Computed values

C5TiW4 (space group P-6m2) | rVV10 (remark: doubtful: it includes the strain energy of another functional's geometry) | ΔHf: -0.1 eV atom⁻¹
CoCuS2 (space group P21/m) | LDA+U (remark: doubtful: the gap is so narrow that the bands may be inverted) | me*: 0.44 m0
HfN4TiZn2 (space group P2/m) | DFT-PBEsol | Debye temperature from elastic constants: 427.9 K
O4SiSn (space group Pnc2) | DFT-PBEsol | theoretical E_gap: 2.4 eV
B4P2AsSb (space group P3m1) | DFT (r2SCAN) | me*: 0.34 m0
MgGa2SeS2Te (space group P1) | DFT (r2SCAN) | static k value: 9
InN4ScY2 (space group C2/m) | AM05 | average volume per atom: 13 Å³/atom
Ba2NbO4 (space group I4/mmm) | hybrid DFT (HSE06) (remark: without LO-TO splitting) | highest-frequency Γ mode without LO–TO splitting: 520 cm-1
InAl3P2As2 (space group P-4m2), +1% uniaxial strain along [110] | DFT-PBEsol | softest optical mode frequency at q = 0 (negative if unstable): 56.51 cm-1 | average lattice thermal conductivity at 300 K: 16.22 W/(m K) | κL (⊥ c, 300 K): 19.48 W/(m K) | c-axis lattice thermal conductivity at 300 K: 9.718 W/(m K) | direction-averaged lattice contribution to the thermal conductivity at 300 K with every element isotopically pure: 16.24 W/(m K)
PTiV (space group P-62m) | MGGAC | density of states within about 0.2 eV of the Fermi energy: 1.224 states/eV per atom
Be2HgTe4Zn (space group Cm) | DFT (r2SCAN) | average volume per atom: 27 Å³/atom
Mg3O4Sr (space group Cmmm) | DD-RSH-CAM | theoretical E_gap: 6.4 eV
AgO3Te (space group P21/m) | mBJ | theoretical Eg^dir: 2.087 eV
Mg3Ir2Cu (space group Cmmm) | mBEEF | average volume per atom: 15 Å³/atom
YScAu4 (space group C2/m) | DFT (r2SCAN) | Debye temperature from elastic constants: 233.7 K
B4Co2Nb (space group Immm) | hybrid DFT (HSE06) | ΔHf: -0.4 eV atom⁻¹